| formula | symmetry | case | method | calculated minimum direct band gap [eV] | measured |
|---|---|---|---|---|---|
| zinc-blende CdSe | No. 216 | +1.2% biaxial strain parallel to (110) | PBEsol+D3(BJ) | 0.444 | unstrained CdSe (zincblende, F-43m): band gap = 1.67 eV |